DFT results

Sc4CNS2 [P2/m] by r2SCAN meta-GGA -> imaginary part of the interband dielectric function at 3 eV 6.3, imaginary part of the interband dielectric function at 5 eV 7.7
YSc5Ni4 [P4/mmm] by r2SCAN meta-GGA -> imaginary part of the interband dielectric function at 0.5 eV 34, imaginary part of the interband dielectric function at 0.75 eV 27, imaginary part of the interband dielectric function at 1 eV 19, imaginary part of the interband dielectric function at 1.25 eV 15, imaginary part of the interband dielectric function at 1.5 eV 11, imaginary part of the interband dielectric function at 2 eV 9.3
Sc2HfP [Cmcm] by r2SCAN meta-GGA -> imaginary part of the interband dielectric function at 0.5 eV 38, imaginary part of the interband dielectric function at 0.75 eV 31, imaginary part of the interband dielectric function at 1 eV 23, imaginary part of the interband dielectric function at 1.25 eV 19, imaginary part of the interband dielectric function at 1.5 eV 17, imaginary part of the interband dielectric function at 2 eV 20
Sr3Pd2Au2Si4 [Immm] by r2SCAN meta-GGA -> imaginary part of the interband dielectric function at 3 eV 6.1, imaginary part of the interband dielectric function at 5 eV 8.1
Ca2MgPt3 [R-3m] by r2SCAN meta-GGA -> imaginary part of the interband dielectric function at 0.5 eV 43, imaginary part of the interband dielectric function at 0.75 eV 64, imaginary part of the interband dielectric function at 1 eV 32, imaginary part of the interband dielectric function at 1.25 eV 22, imaginary part of the interband dielectric function at 1.5 eV 14, imaginary part of the interband dielectric function at 2 eV 16
BaPt2CuGa4 [R-3m] by r2SCAN meta-GGA -> imaginary part of the interband dielectric function at 0.5 eV 65, imaginary part of the interband dielectric function at 0.75 eV 33, imaginary part of the interband dielectric function at 1 eV 19, imaginary part of the interband dielectric function at 1.25 eV 17, imaginary part of the interband dielectric function at 1.5 eV 16, imaginary part of the interband dielectric function at 2 eV 13
ScNi2B2 [C2/c] by r2SCAN meta-GGA -> imaginary part of the interband dielectric function at 0.5 eV 48, imaginary part of the interband dielectric function at 0.75 eV 35, imaginary part of the interband dielectric function at 1 eV 31, imaginary part of the interband dielectric function at 1.25 eV 24, imaginary part of the interband dielectric function at 1.5 eV 20, imaginary part of the interband dielectric function at 2 eV 17
BaRhIn3 [Cmmm] by r2SCAN meta-GGA -> imaginary part of the interband dielectric function at 3 eV 12, imaginary part of the interband dielectric function at 5 eV 6.8
ScTi4Co5 [P4/mmm] by r2SCAN meta-GGA -> imaginary part of the interband dielectric function at 3 eV 26, imaginary part of the interband dielectric function at 5 eV 9.2
Hf2ZrIr2In3 [Amm2] by r2SCAN meta-GGA -> imaginary part of the interband dielectric function at 0.5 eV 37, imaginary part of the interband dielectric function at 0.75 eV 42, imaginary part of the interband dielectric function at 1 eV 51, imaginary part of the interband dielectric function at 1.25 eV 40, imaginary part of the interband dielectric function at 1.5 eV 29, imaginary part of the interband dielectric function at 2 eV 26
Ba2NiRhZn6 [R-3m] by r2SCAN meta-GGA -> imaginary part of the interband dielectric function at 3 eV 9.5, imaginary part of the interband dielectric function at 5 eV 5.4
Nb6SnTe [Pm-3] by r2SCAN meta-GGA -> imaginary part of the interband dielectric function at 0.5 eV 87, imaginary part of the interband dielectric function at 0.75 eV 56, imaginary part of the interband dielectric function at 1 eV 44, imaginary part of the interband dielectric function at 1.25 eV 41, imaginary part of the interband dielectric function at 1.5 eV 40, imaginary part of the interband dielectric function at 2 eV 30
IrZnIn4 [I4/mcm] by r2SCAN meta-GGA -> imaginary part of the interband dielectric function at 3 eV 20, imaginary part of the interband dielectric function at 5 eV 7.0
YPt9Al2 [P4/mmm] by r2SCAN meta-GGA -> imaginary part of the interband dielectric function at 3 eV 16, imaginary part of the interband dielectric function at 5 eV 8.4
Y2ScRu2 [Immm] by r2SCAN meta-GGA -> imaginary part of the interband dielectric function at 3 eV 17, imaginary part of the interband dielectric function at 5 eV 6.5
Mg8Rh2Ir [C2/m] by r2SCAN meta-GGA -> imaginary part of the interband dielectric function at 3 eV 12, imaginary part of the interband dielectric function at 5 eV 4.8
ZrTi3In2N2 [P3m1] by r2SCAN meta-GGA -> imaginary part of the interband dielectric function at 0.5 eV 45, imaginary part of the interband dielectric function at 0.75 eV 35, imaginary part of the interband dielectric function at 1 eV 29, imaginary part of the interband dielectric function at 1.25 eV 28, imaginary part of the interband dielectric function at 1.5 eV 27, imaginary part of the interband dielectric function at 2 eV 22
SrLa2Ni4Ga2 [C2/m] by r2SCAN meta-GGA -> imaginary part of the interband dielectric function at 3 eV 12, imaginary part of the interband dielectric function at 5 eV 5.6
YMg2GaGe2 [Pmc21] by r2SCAN meta-GGA -> imaginary part of the interband dielectric function at 0.5 eV 85, imaginary part of the interband dielectric function at 0.75 eV 42, imaginary part of the interband dielectric function at 1 eV 30, imaginary part of the interband dielectric function at 1.25 eV 30, imaginary part of the interband dielectric function at 1.5 eV 27, imaginary part of the interband dielectric function at 2 eV 25
PtAg [Pmmn] by r2SCAN meta-GGA -> imaginary part of the interband dielectric function at 0.5 eV 25, imaginary part of the interband dielectric function at 0.75 eV 28, imaginary part of the interband dielectric function at 1 eV 27, imaginary part of the interband dielectric function at 1.25 eV 21, imaginary part of the interband dielectric function at 1.5 eV 18, imaginary part of the interband dielectric function at 2 eV 13
Ag2CuSb [P4/mmm] by r2SCAN meta-GGA -> imaginary part of the interband dielectric function at 3 eV 13, imaginary part of the interband dielectric function at 5 eV 5.5
BaZn2Ge2 [P4/nmm] by r2SCAN meta-GGA -> imaginary part of the interband dielectric function at 3 eV 19, imaginary part of the interband dielectric function at 5 eV 7.4
Ta4W3Mn [P4/mmm] by r2SCAN meta-GGA -> imaginary part of the interband dielectric function at 3 eV 18, imaginary part of the interband dielectric function at 5 eV 21
Sr3Pd4Sn4 [Immm] by r2SCAN meta-GGA -> imaginary part of the interband dielectric function at 0.5 eV 50, imaginary part of the interband dielectric function at 0.75 eV 36, imaginary part of the interband dielectric function at 1 eV 30, imaginary part of the interband dielectric function at 1.25 eV 23, imaginary part of the interband dielectric function at 1.5 eV 16, imaginary part of the interband dielectric function at 2 eV 8.2
SrMg3In9 [C2/m] by r2SCAN meta-GGA -> imaginary part of the interband dielectric function at 3 eV 7.5, imaginary part of the interband dielectric function at 5 eV 1.6
Ca2La4As3N2 [I4/mmm] by r2SCAN+rVV10 -> imaginary part of the interband dielectric function at 3 eV 8.8, imaginary part of the interband dielectric function at 5 eV 8.5
ScGa5Al [P4/mmm] by r2SCAN meta-GGA -> imaginary part of the interband dielectric function at 0.5 eV 109, imaginary part of the interband dielectric function at 0.75 eV 73, imaginary part of the interband dielectric function at 1 eV 54, imaginary part of the interband dielectric function at 1.25 eV 45, imaginary part of the interband dielectric function at 1.5 eV 34, imaginary part of the interband dielectric function at 2 eV 21
TiIrP [P21/m] by r2SCAN meta-GGA -> imaginary part of the interband dielectric function at 0.5 eV 42, imaginary part of the interband dielectric function at 0.75 eV 25, imaginary part of the interband dielectric function at 1 eV 24, imaginary part of the interband dielectric function at 1.25 eV 27, imaginary part of the interband dielectric function at 1.5 eV 31, imaginary part of the interband dielectric function at 2 eV 26
HfPtZn11 [C2/m] by r2SCAN meta-GGA -> imaginary part of the interband dielectric function at 3 eV 21, imaginary part of the interband dielectric function at 5 eV 6.7
Ni2CuZn [Cm] by r2SCAN meta-GGA -> imaginary part of the interband dielectric function at 3 eV 11, imaginary part of the interband dielectric function at 5 eV 9.7
BaAg2SnTe4 [I222] by r2SCAN+rVV10 -> imaginary part of the interband dielectric function at 3 eV 7.4, imaginary part of the interband dielectric function at 5 eV 10
La4Ni3Bi8 [P-4m2] by r2SCAN+rVV10 -> imaginary part of the interband dielectric function at 0.5 eV 83, imaginary part of the interband dielectric function at 0.75 eV 40, imaginary part of the interband dielectric function at 1 eV 22, imaginary part of the interband dielectric function at 1.25 eV 13, imaginary part of the interband dielectric function at 1.5 eV 9.7, imaginary part of the interband dielectric function at 2 eV 11